Crystal	Space group	Case	Functional	Change in net magnetic moment per vacancy [μB]
NaSr3Ti4O12	Im-3m	neutral O vacancy	r2SCAN meta-GGA	0.00
La1 Se4 Y3	P63/mmc	neutral vacancy on the selenium sublattice	r2SCAN+rVV10	0.00